formula, space group, case, method, band gap by G0W0 from HSE06 with spin-orbit coupling [eV], splitting of the conduction edge between the spins by G0W0 from HSE06 with spin-orbit coupling [eV], margin from the conduction edge up to the lowest empty d level by G0W0 from HSE06 with spin-orbit coupling [eV]
Cd4NiO5, R-3m, start: HSE06, spin-polarised G₀W₀@HSE06 (with r2SCAN+U's spin-orbit coupling added), 1.60, 0.00, 3.15
CuHgO2, P21/c, start: HSE06, spin-polarised G₀W₀@HSE06 (with r2SCAN+U's spin-orbit coupling added), 2.90, 0.00, 0.46
Mg3Ni3Fe2O9, P31m, start: HSE06, spin-polarised G₀W₀@HSE06 (with r2SCAN+U's spin-orbit coupling added), 4.10, 1.97, 0.00
Cu2Cd3O5, C2/c, start: HSE06, spin-polarised G₀W₀@HSE06 (with r2SCAN+U's spin-orbit coupling added), 1.44, 0.18, 1.75